| Formula | Case | Functional | Remark | Binding energy relative to 2 separated H interstitials 2.1 Å deep in amorphous Al2O3 (positive for binding), with the Fermi level at the a-Al2O3 midgap [eV] |
|---|---|---|---|---|
| an O vacancy with added 2 H near the interface of amorphous Al2O3 on amorphous SiO2 | 2.6 Å into the amorphous Al2O3 from interface 1 | HSE06 | one site in one model; a nearby site is lower; a lower state of another sort isn't counted; a lower structure may be missing; the passivant doesn't stay bonded at the defect; includes a wider rearrangement of the stack; not checked against measurements | 1.85 |